Computed values

Formula; System; Theory; Remark; Result
P2O5-SiO2 glass with an atomic ratio Si:P of 8:1 (model composition Si32P4O74); reaction P-O + H2 → P-H + H-O of one molecule with one P-O bond, after reaction at one typical site with bond length 1.57 Å, attacked P bound to 4 O, leaving O bound to 1 P and 1 Si with a bond angle of 153°; r2SCAN+rVV10; the glass is a bond-switching model; "Bader charge on the attacked P atom 3.49 e; leaving O Bader charge -1.48 e; q_Bader(attacking H of the molecule) -0.49 e; transferred-H Bader charge 0.66 e"
borophosphosilicate glass with three B and two P to 14 Si (modelled as Si28B6P4O75); reaction P=O + HF → P(F)-OH of one molecule with one P=O bond, at one 1.45 Å bond picked as typical, with the attacked P bonded to O at 1.45, O at 1.57, O at 1.57 and O at 1.58 Å, and the double bond's O to P at 1.45 Å, the 2nd of 2 such, in the product; r2SCAN+rVV10; the glass is a bond-switching model; "Bader charge on the attacked P atom 3.81 e; Bader charge on the O atom of the double bond -1.38 e; net atomic charge of the molecule's F from Bader analysis -0.82 e; transferred-H Bader charge 0.66 e"